{"compound": "CaIr2P2 (calcium iridium phosphide)", "space_group": "I4/mmm", "system": "(001) surface", "method": "DFT (r2SCAN)", "γ_surf [J/m2]": 0.57}